First-principles data

When CdNiFe4O8 in R3m is calculated with PBE+U, the V/N is 11.6 Å³ per atom. When SnSi2Ge3 in P3m1 is calculated with PET-OMAD-S (machine-learned potential), the V/N is 23.5 Å³ per atom. We ran DFT (PBE) on HFeSe2 in P-1 and found that its V/N is 16.9 Å³ per atom. We ran DFT-LDA on indium suboxide in Pn-3m and found that its V/N is 20.5 Å³ per atom.